compound  space group  theory  energy relative to the Cmmm order [meV/atom]  Poisson's ratio (Hill average)  longitudinal speed of sound in a polycrystal [km/s]  transverse speed of sound in a polycrystal [km/s]  elastic Debye temperature [K]
orthorhombic MnSn2TaO8  No. 71  GGA-PBEsol  11.70  0.346  6.183  3.003  443.5